Computed values

monoclinic LaAgMgSe₃ (Pc, no. 7) by r2SCAN+rVV10 -> volume 25 Å³/atom